First-principles data

crystal, space group, system, method, remark, defect formation energy [eV]
Al3BN4, "P-42m, tetragonal", "Li_i^0 center, under +2.4% of biaxial strain in the (001) plane, 32-atom cell, from the pure elements", PBE, doubtful: it includes the strain energy of another functional's geometry, 1.69
1T-tin(IV) selenide, "P-3m1, trigonal", "Sn_Se^0 center, 27-atom cell, Se-rich", r2SCAN+D3(BJ), -, 3.62
ordered Na0.5Li0.5NbO3, "R3, rhombohedral", "V_Li^0 center, 40-atom cell, from the pure elements", PBE, doubtful: it includes the strain energy of another functional's geometry, 4.98
ordered BaZr0.5Ti0.5O3, "Fm-3m, cubic", "V_Ba^0 center, 40-atom cell, from the pure elements", r2SCAN, -, 9.69